Q: What does derived from the Bethe-Salpeter equation (on r²SCAN's bands) and from G0W0 with the Bethe-Salpeter equation (from r²SCAN) give for C16H20B2N2 [P21/c, #14]?
A: The surplus of the singlet energy over twice the triplet energy is -0.12 eV and the T₁ energy is 1.49 eV.